Calculated properties

formula; case; method; density of electronic states g(E) within roughly 0.2 eV on either side of the Fermi level [states/eV per atom]
HfPd₂In intermetallic; (110)-oriented slab, thickness of about 10 Å, with substitution of the outermost In by Mg; PBEsol; 0.596